Relaxed structures from a DFT study of the Al vacancy at the As core of the 90° Shockley partial in AlAs (F-43m)

They can include metastable forms and reference structures, such as a clean host or a free molecule. Learned potentials proposed many of the starting structures, and made any amorphous part.

The defect in the dipole's cell (Al287As288, charge -2, net moment 0.6 μB), relaxed in r2SCAN:
575
Lattice="19.6482 -19.728 0.0167 22.0094 19.728 -0.0284 0 0 16.0645" pbc="T T T"
Al 22.731 -16.022 0.013
As 15.689 -13.551 0.01
Al 18.007 -12.733 0.009
As 10.993 -10.255 0.017
As 17.982 -10.266 0.007
Al 20.302 -9.448 0.005
As 20.34 -6.985 0.005
As 27.23 -7.006 0.002
Al 22.661 -6.158 0.002
Al 29.54 -6.197 0.023
Al 8.611 -6.131 0.017
As 29.603 -3.76 0.024
As 36.248 -3.774 0.017
As 8.518 -3.67 0.018
As 22.786 -3.698 -0.004
Al 3.809 -2.867 0.011
Al 18.213 -2.868 0.001
Al 25.116 -2.862 -0.003
As 18.579 -0.424 -0.004
Al 28.006 0.344 0.001
Al 1.098 0.417 0.015
Al 7.931 0.416 0.047
As 21.209 2.875 -0.005
As 35.48 2.855 0.02
Al 23.553 3.702 -0.001
Al 37.787 3.707 -0.016
Al 16.695 3.763 -0.001
As 30.665 6.115 0.025
As 16.757 6.203 0.008
As 23.65 6.166 0
Al 19.058 7.007 0.002
Al 25.991 6.969 0.01
Al 32.993 6.976 0.006
As 12.156 9.431 -0.006
As 26.008 9.442 0.001
As 19.068 9.458 0.009
Al 14.454 10.247 0.034
Al 21.371 10.284 -0.001
Al 28.336 10.268 0.013
As 21.321 12.744 -0.003
As 28.3 12.741 -0.005
Al 16.702 13.512 0.008
Al 23.629 13.565 -0.009
As 23.509 16.025 -0.02
Al 18.854 16.843 -0.013
As 3.446 -0.417 0.067
As 14.414 12.688 0.088
Al 13.988 0.624 0.234
Al 30.736 3.611 0.158
Al 31.877 -2.833 0.253
As 32.217 -0.426 0.945
Al 11.639 0.617 1.385
As 34.674 -0.565 1.765
As 12.255 -3.578 1.863
As 29.094 -0.544 1.932
Al 24.403 0.41 1.939
As 10.975 2.943 1.923
As 16.977 -16.841 2.014
Al 19.282 -16.018 2.019
As 19.175 -13.558 2.016
As 26.07 -13.523 1.992
Al 14.495 -12.733 2.019
Al 21.483 -12.738 2.014
As 14.492 -10.251 2.013
As 21.45 -10.28 2.011
As 28.341 -10.272 1.998
Al 23.756 -9.451 2.011
Al 30.655 -9.502 2.013
Al 9.831 -9.407 2.034
Al 16.821 -9.435 2.017
As 30.638 -7.078 2.021
As 16.861 -6.966 2.021
As 23.783 -7 2.008
As 9.841 -6.907 2.022
Al 19.199 -6.154 2.015
Al 26.094 -6.189 2.006
Al 12.19 -6.067 1.955
As 5.028 -3.674 2.027
As 19.332 -3.692 2.019
As 26.178 -3.748 1.996
Al 35.082 -2.975 2.023
Al 21.677 -2.858 2.005
Al 28.467 -2.875 1.992
Al 14.697 -2.822 1.986
As 22.03 -0.411 1.987
Al 17.539 0.419 2.028
Al 39.301 0.429 1.978
As 4.231 2.871 2.001
As 17.773 2.876 2.007
As 24.723 2.866 1.989
Al 27.121 3.638 1.999
Al 34.141 3.646 2.007
Al 20.086 3.706 2.007
Al 6.49 3.761 1.964
Al 13.242 3.809 1.976
As 27.165 6.126 2.007
As 34.191 6.144 1.997
As 13.301 6.239 2.007
As 20.186 6.166 2.009
Al 29.518 6.935 2.049
Al 8.717 7.021 1.959
Al 15.61 7.002 2.016
Al 22.503 6.994 2.008
As 15.612 9.442 2.033
As 29.522 9.437 2.02
As 22.527 9.459 2.008
Al 17.908 10.267 2.017
Al 24.848 10.28 2.008
As 17.86 12.716 2.019
As 24.81 12.749 2.002
Al 20.148 13.557 2.005
Al 27.131 13.586 2.005
As 20.026 16.014 1.992
Al 22.312 16.85 1.986
As 21.987 19.306 1.986
Al 32.91 -6.227 2.127
Al 7.352 -2.801 2.059
As 15.249 -0.418 2.064
Al 4.638 0.426 2.055
As 31.899 2.679 2.08
As 7.023 -0.348 2.178
As 32.827 -3.803 2.277
As 11.798 -0.392 3.699
Al 27.848 0.332 3.812
Al 35.686 0.415 3.848
Al 11.192 -2.771 3.932
As 38.099 -0.411 3.933
As 20.445 -16.852 4.025
Al 22.74 -16.022 4.027
As 15.685 -13.562 4.021
As 22.632 -13.567 4.022
Al 18.003 -12.741 4.023
Al 24.928 -12.738 4.016
As 10.994 -10.274 4.035
As 17.983 -10.275 4.02
As 24.887 -10.291 4.016
Al 20.303 -9.454 4.019
Al 27.19 -9.486 4.01
Al 13.315 -9.403 4.014
As 27.186 -7.055 4.016
As 20.344 -6.992 4.018
As 13.338 -6.908 3.995
Al 29.498 -6.302 4.026
Al 22.663 -6.159 4.014
Al 15.697 -6.122 4.026
Al 8.682 -6.018 4.034
As 29.463 -3.903 3.994
As 36.257 -3.752 4.034
As 15.8 -3.652 4.036
As 22.789 -3.703 4.01
As 8.71 -3.497 4.038
Al 3.787 -2.877 4.026
Al 18.188 -2.852 4.022
Al 25.116 -2.87 3.995
As 3.447 -0.422 4.02
As 25.468 -0.429 3.958
Al 1.117 0.421 4.002
Al 14.095 0.408 4.047
Al 20.927 0.42 4.021
As 28.28 2.788 4.009
As 14.332 2.874 3.968
As 21.222 2.875 4.01
As 35.448 2.874 3.983
As 7.574 3.015 3.998
Al 30.732 3.508 4.033
Al 16.634 3.698 4.008
Al 23.568 3.696 3.996
Al 37.774 3.694 3.987
Al 9.871 3.799 3.954
As 9.863 6.238 3.962
As 16.727 6.155 4.02
As 23.663 6.167 4.008
Al 12.161 7.03 4.01
Al 19.035 6.979 4.015
Al 26.004 6.979 4.006
Al 32.99 6.951 4.006
As 19.055 9.435 4.019
As 12.151 9.46 4.018
As 26.031 9.461 4.011
Al 14.462 10.235 4.044
Al 21.359 10.27 4.015
Al 28.363 10.307 4.017
As 21.312 12.731 4.011
As 28.36 12.801 4.007
Al 16.705 13.526 4.03
Al 23.618 13.555 4.006
As 23.493 16.015 3.995
Al 18.853 16.866 3.987
As 18.572 -0.408 4.073
As 30.673 6.05 4.062
As 14.434 12.665 4.08
Al 31.639 -2.915 4.3
Al 8.037 0.618 4.258
As 31.082 -0.532 4.781
Al 10.377 0.614 5.4
As 28.846 -0.64 5.828
As 34.786 -0.47 5.925
Al 39.287 0.419 5.937
As 10.984 2.944 5.94
As 16.959 -16.85 6.025
Al 19.272 -16.028 6.032
As 19.169 -13.565 6.034
As 26.068 -13.523 6.038
Al 14.506 -12.732 6.027
Al 21.478 -12.745 6.032
As 14.492 -10.254 6.019
As 21.444 -10.286 6.03
As 28.341 -10.274 6.019
Al 23.75 -9.458 6.022
Al 30.65 -9.488 6.044
Al 9.83 -9.413 6.039
Al 16.823 -9.442 6.026
As 16.867 -6.976 6.021
As 23.771 -7.008 6.026
As 9.839 -6.913 6.039
Al 19.203 -6.159 6.024
Al 26.082 -6.211 6.023
Al 12.186 -6.068 6.023
As 26.144 -3.771 6.023
As 5.006 -3.703 6.025
As 19.338 -3.7 6.02
As 12.246 -3.575 6.024
Al 28.458 -3.041 6.005
Al 21.683 -2.864 6.017
Al 35.099 -2.927 6.031
Al 7.32 -2.821 6.029
As 22.049 -0.419 6.017
Al 24.393 0.422 5.973
As 4.223 2.878 6.024
As 17.752 2.871 6.019
As 24.709 2.875 6.008
Al 13.273 3.741 5.981
Al 20.077 3.695 6.013
Al 27.089 3.662 5.977
Al 34.271 3.669 6.036
Al 6.492 3.76 6.032
As 27.154 6.141 6.017
As 34.198 6.15 6.017
As 13.295 6.188 6.003
As 20.18 6.159 6.022
Al 29.503 6.949 6.031
Al 8.719 7.015 5.982
Al 15.599 6.987 6.029
Al 22.5 6.984 6.014
As 15.607 9.431 6.049
As 22.523 9.449 6.02
As 29.517 9.445 6.028
Al 17.907 10.252 6.027
Al 24.844 10.267 6.016
As 17.867 12.7 6.025
As 24.801 12.734 6.012
Al 20.149 13.559 6.016
Al 27.12 13.564 6.009
As 20.026 16.02 5.996
Al 22.314 16.856 6.001
As 22.002 19.316 5.979
As 30.64 -7.059 6.051
Al 32.94 -6.275 6.108
Al 14.662 -2.799 6.063
As 6.771 -0.413 6.105
Al 4.485 0.42 6.06
Al 17.388 0.424 6.07
As 32.887 -3.851 6.176
As 14.995 -0.35 6.184
As 31.959 2.803 6.158
Al 32.514 0.376 6.477
As 10.225 -0.409 7.704
Al 10.838 -2.798 7.941
Al 27.935 0.391 7.907
Al 35.935 0.387 7.889
As 20.438 -16.854 8.042
Al 22.732 -16.022 8.045
As 15.68 -13.56 8.041
As 22.636 -13.561 8.04
Al 18.002 -12.738 8.042
Al 24.924 -12.698 8.033
As 17.977 -10.271 8.039
As 24.901 -10.251 8.033
Al 20.3 -9.45 8.038
Al 13.321 -9.436 8.031
Al 27.212 -9.448 8.027
As 13.365 -6.956 8.009
As 20.338 -6.987 8.038
As 27.231 -7 8.034
Al 15.715 -6.151 8.032
Al 22.66 -6.158 8.034
Al 8.609 -6.133 8.048
As 36.261 -3.788 8.024
As 15.848 -3.691 8.029
As 22.786 -3.697 8.034
Al 3.807 -2.868 8.042
Al 18.212 -2.869 8.032
Al 25.116 -2.864 8.022
As 18.582 -0.425 8.025
As 25.54 -0.42 7.962
As 38.256 -0.432 7.981
Al 1.099 0.416 8.045
Al 20.914 0.422 8.007
As 28.254 2.84 8
As 35.478 2.829 8.04
As 7.633 2.884 8.013
As 21.211 2.875 8.023
As 14.403 3.021 8.017
Al 23.555 3.701 8.013
Al 37.792 3.699 8.02
Al 9.886 3.778 7.954
Al 16.696 3.764 8.029
As 9.859 6.215 7.985
As 16.757 6.205 8.038
As 23.649 6.165 8.027
Al 12.166 6.994 8.013
Al 19.058 7.007 8.032
Al 25.989 6.967 8.025
Al 32.992 6.953 8.027
As 12.157 9.427 8.022
As 26.007 9.439 8.029
As 19.067 9.459 8.038
Al 21.37 10.283 8.028
Al 28.336 10.263 8.036
As 21.319 12.744 8.025
As 28.3 12.737 8.025
Al 16.711 13.497 8.032
Al 23.628 13.563 8.021
As 23.507 16.024 8.01
Al 18.867 16.833 8.012
As 10.99 -10.274 8.052
Al 29.545 -6.207 8.056
As 29.606 -3.753 8.052
As 8.516 -3.671 8.05
As 3.446 -0.418 8.099
Al 7.93 0.415 8.08
Al 30.658 3.609 8.099
As 30.656 6.103 8.06
Al 14.459 10.231 8.062
As 14.424 12.669 8.107
Al 31.924 -3.004 8.248
Al 13.988 0.624 8.266
As 32.488 -0.611 8.793
Al 11.64 0.617 9.415
As 34.785 -0.613 9.815
As 12.254 -3.581 9.895
As 16.981 -16.845 10.048
As 19.175 -13.558 10.048
As 26.07 -13.524 10.025
Al 21.484 -12.736 10.046
As 14.474 -10.283 10.046
As 21.453 -10.276 10.043
As 28.34 -10.275 10.031
Al 16.809 -9.453 10.049
Al 30.656 -9.515 10.044
Al 23.76 -9.445 10.043
As 23.79 -6.99 10.041
Al 19.192 -6.161 10.047
Al 26.103 -6.179 10.039
Al 12.188 -6.07 9.986
As 26.197 -3.722 10.033
Al 21.67 -2.861 10.037
Al 14.696 -2.823 10.018
As 28.843 -0.477 9.98
As 22.014 -0.41 10.022
Al 24.373 0.423 9.969
Al 39.308 0.427 10.009
As 4.232 2.871 10.033
As 10.975 2.942 9.955
As 17.775 2.877 10.038
As 24.706 2.874 10.023
Al 20.088 3.706 10.037
Al 27.087 3.662 10.03
Al 6.49 3.76 9.997
Al 13.243 3.808 10.008
As 27.151 6.139 10.039
As 34.149 6.074 10.033
As 13.302 6.237 10.039
As 20.186 6.167 10.04
Al 8.717 7.018 9.991
Al 15.611 6.999 10.049
Al 22.503 6.993 10.037
As 29.517 9.44 10.049
As 22.525 9.458 10.039
Al 17.909 10.263 10.049
Al 24.847 10.277 10.038
As 24.809 12.747 10.033
Al 20.151 13.552 10.037
Al 27.129 13.585 10.034
As 20.028 16.009 10.025
Al 22.314 16.847 10.019
As 21.991 19.304 10.019
Al 19.288 -16.018 10.051
Al 14.473 -12.772 10.051
Al 9.83 -9.412 10.064
As 30.644 -7.09 10.051
As 16.853 -6.98 10.053
As 9.839 -6.912 10.054
As 5.027 -3.675 10.058
As 19.326 -3.697 10.051
Al 35.139 -3.044 10.061
Al 28.512 -2.934 10.051
Al 7.351 -2.801 10.091
As 15.25 -0.419 10.095
Al 4.637 0.425 10.087
Al 17.54 0.42 10.057
Al 34.192 3.566 10.051
Al 29.5 6.944 10.074
As 15.613 9.439 10.068
As 17.861 12.714 10.053
Al 32.933 -6.293 10.161
As 7.022 -0.349 10.21
As 31.763 2.775 10.177
As 32.879 -3.867 10.298
Al 31.082 0.394 10.523
As 11.799 -0.392 11.729
Al 24.929 -12.738 12.048
As 24.888 -10.289 12.048
Al 27.192 -9.487 12.042
Al 13.313 -9.41 12.047
As 27.186 -7.053 12.049
As 20.343 -6.994 12.049
As 13.335 -6.914 12.026
Al 22.662 -6.16 12.047
As 29.489 -3.919 12.045
As 22.786 -3.702 12.042
Al 25.112 -2.877 12.04
Al 11.192 -2.771 11.963
As 25.4 -0.423 12.01
As 38.114 -0.421 11.967
Al 1.119 0.42 12.036
Al 27.718 0.399 11.951
Al 35.719 0.406 11.954
As 14.333 2.874 12
As 21.219 2.877 12.044
As 35.454 2.855 12.043
As 7.574 3.014 12.03
Al 16.635 3.698 12.04
Al 23.562 3.703 12.04
Al 37.787 3.692 12.021
Al 9.871 3.797 11.986
As 9.863 6.236 11.994
As 23.659 6.17 12.043
Al 12.162 7.025 12.042
Al 19.036 6.979 12.049
As 26.028 9.463 12.045
Al 21.36 10.269 12.049
Al 28.358 10.311 12.049
As 21.312 12.73 12.046
As 28.358 12.804 12.037
Al 23.619 13.554 12.039
As 23.493 16.014 12.029
Al 18.865 16.854 12.028
As 20.449 -16.852 12.057
Al 22.744 -16.022 12.059
As 15.678 -13.569 12.056
As 22.634 -13.566 12.054
Al 18.001 -12.744 12.055
As 10.992 -10.281 12.066
As 17.98 -10.278 12.052
Al 20.301 -9.455 12.051
Al 29.505 -6.33 12.06
Al 15.694 -6.126 12.058
Al 8.681 -6.018 12.064
As 36.27 -3.767 12.098
As 15.797 -3.655 12.067
As 8.71 -3.496 12.069
Al 3.787 -2.878 12.058
Al 18.183 -2.853 12.055
As 3.448 -0.423 12.053
As 18.565 -0.409 12.106
Al 14.096 0.408 12.078
Al 20.917 0.423 12.058
As 28.227 2.83 12.067
As 30.652 6.099 12.108
As 16.728 6.155 12.055
Al 32.993 6.946 12.053
Al 25.998 6.982 12.051
As 19.055 9.435 12.054
As 12.154 9.455 12.051
Al 14.465 10.226 12.085
As 14.439 12.656 12.136
Al 16.713 13.511 12.072
Al 30.649 3.604 12.198
Al 31.702 -3.033 12.315
Al 8.037 0.617 12.291
As 31.185 -0.618 12.845
Al 10.377 0.613 13.429
As 28.877 -0.623 13.835
As 34.776 -0.473 13.991
Al 24.366 0.431 14.048
Al 39.288 0.42 13.985
As 10.985 2.943 13.972
Al 13.273 3.741 14.013
As 13.296 6.188 14.037
Al 8.72 7.015 14.014
As 24.801 12.734 14.046
Al 27.12 13.565 14.043
As 20.027 16.02 14.042
Al 22.315 16.855 14.037
As 22.002 19.315 14.012
As 16.964 -16.849 14.059
Al 19.277 -16.027 14.063
As 19.17 -13.564 14.064
As 26.068 -13.523 14.069
Al 14.505 -12.732 14.066
Al 21.48 -12.743 14.063
As 14.491 -10.254 14.051
As 21.446 -10.284 14.061
As 28.342 -10.274 14.051
Al 23.753 -9.455 14.055
Al 30.652 -9.492 14.077
Al 9.83 -9.407 14.072
Al 16.823 -9.442 14.059
As 30.641 -7.065 14.088
As 16.866 -6.977 14.053
As 23.775 -7.004 14.057
As 9.839 -6.909 14.068
Al 19.202 -6.16 14.056
Al 26.088 -6.207 14.061
Al 12.187 -6.066 14.054
As 26.155 -3.762 14.055
As 5.006 -3.703 14.057
As 19.335 -3.701 14.051
As 12.246 -3.573 14.055
Al 28.476 -3.042 14.056
Al 21.678 -2.864 14.052
Al 35.093 -2.926 14.088
Al 7.321 -2.82 14.061
Al 14.661 -2.799 14.095
As 6.771 -0.412 14.137
As 22.032 -0.418 14.056
Al 4.485 0.419 14.093
Al 17.386 0.425 14.104
As 4.223 2.878 14.057
As 17.752 2.87 14.053
As 24.7 2.881 14.054
Al 20.076 3.696 14.05
Al 27.08 3.667 14.086
Al 34.261 3.668 14.091
Al 6.492 3.759 14.064
As 27.149 6.146 14.064
As 34.196 6.15 14.059
As 20.18 6.159 14.056
Al 15.6 6.986 14.065
Al 22.5 6.985 14.053
Al 29.492 6.974 14.099
As 15.608 9.431 14.092
As 22.523 9.45 14.055
As 29.513 9.463 14.062
Al 17.908 10.251 14.065
Al 24.844 10.268 14.053
As 17.867 12.699 14.072
Al 20.15 13.558 14.053
Al 32.932 -6.257 14.155
As 14.993 -0.35 14.216
As 31.946 2.798 14.199
As 32.874 -3.829 14.271
Al 32.53 0.377 14.654
As 10.227 -0.408 15.736
As 13.367 -6.947 16.04
Al 10.839 -2.797 15.973
As 25.568 -0.425 15.985
As 38.239 -0.425 16.017
Al 35.909 0.402 15.969
As 28.304 2.816 16.05
As 7.633 2.885 16.046
Al 9.886 3.779 15.986
As 9.86 6.217 16.017
Al 12.166 6.997 16.046
As 20.437 -16.853 16.075
As 22.635 -13.562 16.072
Al 24.923 -12.699 16.064
As 24.899 -10.253 16.065
Al 13.326 -9.425 16.064
Al 27.21 -9.449 16.058
Al 15.718 -6.146 16.064
As 15.849 -3.687 16.06
Al 20.909 0.423 16.051
As 14.401 3.021 16.05
